{"compound": "Al5P3As2", "system": "(010) thin film, about 8 Å thick ({110} on the underlying cubic axes)", "method": "HISS", "theoretical Eg^dir [eV]": 2.420}
{"compound": "HfPtPd2(100)", "space_group": "#139", "system": "4.0 Å film", "method": "HSE12s", "theoretical VBM–CBM gap [eV]": 0.00}
{"compound": "AgCuF3", "space_group": "#62", "method": "AM05", "magnetic moment [μB/atom]": 0.01}
{"compound": "Zn2GaNO2(100)", "space_group": "#36", "system": "9.6 Å film", "method": "vdW-DF3-opt1", "EA [eV]": 4.40}
{"compound": "Cd2Zn2S3Se(11-20)", "space_group": "#160", "system": "8.0 Å film", "method": "r2SCAN", "ionisation energy [eV]": 6.18}
{"compound": "HfTiN2(010)", "space_group": "#59", "system": "8.7 Å film", "method": "WC", "electron work function [eV]": 2.26}
{"compound": "V4PdAu3Ni16", "space_group": "P-43m", "method": "r2SCAN", "mixing enthalpy with respect to F-43m VPdNi4 and F-43m VAuNi4 [meV atom⁻¹]": -3.353}
{"compound": "Ti3Sn", "space_group": "#59", "method": "LAK", "theoretical VBM–CBM gap [eV]": 0.00}